Within GGA-PBEsol, a (100)-cut slab of CuNb2O6 (copper niobate) (about 11 Å thick (on the ordered crystal's own axes), with Se for the outermost O) is found to have a mean distance to the nearest neighbour of 1.936 Å, a height between the outermost atoms of 11.68 Å and a distance from a replaced site to the nearest atom of the rest of the film of 2.281 Å.